DFT results

Compound & Space group & Functional & Calculated energy gap, corrected for any spin-orbit coupling, minus the depth of the self-trapped electron state below the CBM [eV] \\
\hline
SrPb2Cl6 & Pnma & derived from HSE06, and from the study of self-trapping (r2SCAN, with the carrier's self-interaction removed), with any spin-orbit correction & 1.79 \\
Bi2O5S & Aem2, No. 39 & derived from HSE06, and from the study of self-trapping (r2SCAN+rVV10, with the carrier's self-interaction removed), with any spin-orbit correction & 1.71 \\
O4SiTi & F-43m, No. 216 & derived from HSE06, and from the study of self-trapping (r2SCAN, with the carrier's self-interaction removed), with any spin-orbit correction & 4.11 \\
GeO4Zr & I4_1/a, No. 88 & derived from HSE06, and from the study of self-trapping (r2SCAN, with the carrier's self-interaction removed), with any spin-orbit correction & 4.26 \\
BaTe2O6 & Cmcm & derived from HSE06, and from the study of self-trapping (r2SCAN, with the carrier's self-interaction removed), with any spin-orbit correction & 1.58 \\
monoclinic Li2O3Ti & - & derived from HSE06, and from the study of self-trapping (r2SCAN, with the carrier's self-interaction removed), with any spin-orbit correction & 3.05 \\
Pb4Zr3TiO12 & Pm & derived from HSE06, and from the study of self-trapping (r2SCAN, with the carrier's self-interaction removed), with any spin-orbit correction & 2.23 \\
Sc2Mo3O12 & Pbcn & derived from HSE06, and from the study of self-trapping (r2SCAN, with the carrier's self-interaction removed), with any spin-orbit correction & 3.55 \\
columbite-type CaNb2O6 & - & derived from HSE06, and from the study of self-trapping (r2SCAN, with the carrier's self-interaction removed), with any spin-orbit correction & 3.85 \\
K2O3Ti & Cmcm, No. 63 & derived from HSE06, and from the study of self-trapping (r2SCAN, with the carrier's self-interaction removed), with any spin-orbit correction & 3.69 \\